First-principles data

rhombohedral perovskite TiHgO3 (#167); r²SCAN; mass density 8.62 g/cm^3; decomposition energy ΔEd (compound minus competing phases) 75 meV/atom; energy of cohesion 4.80 eV per atom
orthorhombic CrMnLiF6 (#71); GGA-PBE; largest site-resolved magnetic moment 4.03 Bohr magnetons; saturation magnetic polarisation Js 0.70 T; energy change from FM to the most stable non-FM ordering 6.8 meV per magnetic atom [experimental value: CrMnLiF6 (phase not stated): saturation moment per atom = 0.456 μB (4.2 K)]
monoclinic AlYB2O6 (#15); GGA-PBE; atomic volume 8.8 A^3/atom
monoclinic NH3S2O2 (#8); r2SCAN+D4; mass density 2.01 g/cm^3; decomposition energy ΔEd (compound minus competing phases) 120 meV/atom